r²SCAN+rVV10 run on AlN(101̄0) with one NH₂ adsorbed at each top-layer Al site and one H at each top-layer N site, surface N atom (bonded to 3 Al, and to Al of the adsorbate; 1.8 Å below the adsorbate-free surface's top heavy atom) beside the adsorbed product of the step N-H* + AlBr3 → N-AlBr2* + HBr, surface coverage 1.08 nm⁻² (remark: the product may have lower forms) finished: shortest N–Al bond length = 1.86 Å, d_max(N–Al) = 1.88 Å, r(N_surf–Al_ads) = 1.94 Å